Simulation summary

Q: What does DFT (PBEsol) give for intermetallic Ru₂PtNi (P3m1, trigonal) (remark: without LO-TO splitting)?
A: The top optical phonon is 287 cm⁻¹.

Q: What does EAM (force field) give for intermetallic FePtNi (Imm2, orthorhombic) (remark: without LO-TO splitting)?
A: The top optical phonon is 259 cm⁻¹.

Task: estimate the MEAM (force field) result for intermetallic PdNi₅ (P2/m, monoclinic) (remark: without LO-TO splitting).
Answer: top optical phonon 302 cm⁻¹

Q: What does SevenNet-0 (machine-learned potential) give for GdYN₂ (gadolinium yttrium nitride) (P4/mmm, tetragonal) (remark: without LO-TO splitting)?
A: The top optical phonon is 355 cm⁻¹.

Q: What does DFT (PBEsol) give for Ti₂SiGe (C2/m, monoclinic) (remark: without LO-TO splitting)?
A: The top optical phonon is 375 cm⁻¹.

Q: What does PET-OMAD-S (machine-learned potential) give for Ta₄NbC₅ (tantalum niobium carbide) (C2/m, monoclinic) (remark: without LO-TO splitting)?
A: The top optical phonon is 671 cm⁻¹.

Q: What does PET-OMat-S (machine-learned potential) give for Al₃AsSb₂ (Imm2, orthorhombic) (remark: without LO-TO splitting)?
A: The top optical phonon is 334 cm⁻¹.

Q: What does EAM (force field) give for intermetallic Ni₅Ag₂ (C2/m, monoclinic) (remark: without LO-TO splitting)?
A: The top optical phonon is 258 cm⁻¹.